DFT results

A surface Hf atom (bonded to 4 O and 3 Cl, and to O of the adsorbate; 1.9 Å below the adsorbate-free surface's top heavy atom) beside intact adsorbed MeOH on chlorine-passivated monoclinic HfO₂(1̄11), 2.3 terminal + 6.9 bridging Cl per nm² (at a coverage of 0.76/nm²) was studied in PBEsol ΔSCF on r2SCAN+rVV10 geometries (remark: its lab check passed, but had no case like this; less sure for a transition metal in a compound), where its binding energy offset of the hafnium 4f7/2 photoemission peak from the substrate's own peak equals 0.32 eV.